{"compound": "SiO2/4H-SiC (polar faces)", "system": "C atom (bonded to 1 C at 1.37 Å and 2 Si at 1.79 to 1.80 Å; bonded to the added C; 3.3 Å into the 4H-SiC from the interface at the Si face (0001) of 4H-SiC) at interstitial C (charge 0; spin moment 2 μB; 4.2 Å into the 4H-SiC from the interface at the Si face (0001) of 4H-SiC) in a stack", "method": "HSE06", "remark": "one small model of the interface", "IAO atomic charge of carbon in the electronic ground state [e]": -0.65}